{"compound": "adsorbate-free Si(001)-(2×1) surface whose three outermost layers are germanium", "system": "reaction SiH2Cl2(g) → SiHCl2* + H* (dissociative adsorption) at the two atoms of one dimer (bare Ge and bare Ge), 2.36 nm² supercell", "method": "RPBE//r2SCAN+rVV10", "remark": "not checked against measurements", "adsorption energy before reaction (negative if bound) [eV]": 0.16, "ΔE_rxn from the separated reactants to the product [eV]": -0.76}
{"compound": "α-quartz SiO2(0001) with 9.7 geminal silanols per nm²", "system": "reaction O-H* + HfCl4 → O-HfCl3* + HCl (first ligand exchange), 1.44 nm² supercell", "method": "RPBE//r2SCAN+rVV10", "remark": "not checked against measurements", "adsorption energy before reaction (negative if bound) [eV]": 0.47, "reaction energy from separated reactants to separated products [eV]": 0.58, "reaction energy from separated reactants to separated products, best site found [eV]": 0.35, "energy change from separated reactants to products still adsorbed on the surface [eV]": 0.76, "energy of desorption of the gaseous product [eV]": -0.18}
{"compound": "Cl-terminated Si(001)-(2×1) with one subsurface C atom directly below the reaction site", "system": "reaction H(g) + Cl* → HCl(g) (abstraction by a radical) at a surface Si atom, 2.36 nm² supercell", "method": "rev-vdW-DF2//r2SCAN+rVV10", "remark": "not checked against measurements", "adsorption energy before reaction (negative if bound) [eV]": -0.07, "reaction energy from separated reactants to separated products [eV]": -0.50, "energy change from separated reactants to products still adsorbed on the surface [eV]": -0.74, "energy of desorption of the gaseous product [eV]": 0.24}
{"compound": "bare Ru(0001) facet", "system": "reaction AlMe3 → AlMe2* + Me* (dissociative adsorption), 1.01 nm² supercell", "method": "r2SCAN+rVV10", "remark": "not checked against measurements", "adsorption energy before reaction (negative if bound) [eV]": -2.29, "ΔE_rxn from the separated reactants to the product [eV]": -2.61}
{"compound": "adsorbate-free c(4×4)β GaAs(001)", "system": "reaction Al(CH3)3(g) → Al(CH3)2* + CH3* (dissociative adsorption) at the two atoms of one dimer (bare As and bare As), site: central dimer of a block, cell area: 1.28 nm²", "method": "rev-vdW-DF2//r2SCAN+rVV10", "remark": "not checked against measurements", "adsorption energy before reaction (negative if bound) [eV]": -0.57, "ΔE_rxn from the separated reactants to the product [eV]": -0.84}
{"compound": "Si(100)-(2×1), with one H on each dimer atom", "system": "etch step (*Si)2(*SiH)SiF + HF(g) → (*Si)2SiF2 + *SiH2 (HF breaking the Si-Si dimer bond; biaxially strained by +2%), 1.23 nm² cell", "method": "HSE06-D3(BJ)//r2SCAN+rVV10", "remark": "not checked against measurements", "reactant adsorption energy (negative if bound) [eV]": -0.34, "reaction energy ΔEr (product relative to isolated reactants) [eV]": -1.44}
{"compound": "chlorinated (-111) facet of m-HfO2 carrying 9.2 Cl per square nanometre", "system": "ligand transfer Cl* + CH3COOH → CH3COO* + HCl, which hands CH3COO to a top Hf atom (originally bonded to 4 O and 3 Cl), 1.31 nm² supercell", "method": "rev-vdW-DF2//r2SCAN+rVV10", "remark": "not checked against measurements; includes the strain of a crowded layer", "adsorption energy before reaction (negative if bound) [eV]": -0.55, "energy of reaction from isolated reactants to desorbed products, with the surface in its most stable structure found [eV]": -0.62}
{"compound": "bare Co(0001) facet", "system": "reaction MoF6 → MoF5* + F* (dissociative adsorption), 0.84 nm² supercell", "method": "RPBE//r2SCAN+rVV10", "remark": "not checked against measurements", "adsorption energy before reaction (negative if bound) [eV]": -0.29, "ΔE_rxn from the separated reactants to the product [eV]": 0.32, "best-site reaction energy, separated reactants to product (best of the sites found) [eV]": 0.40}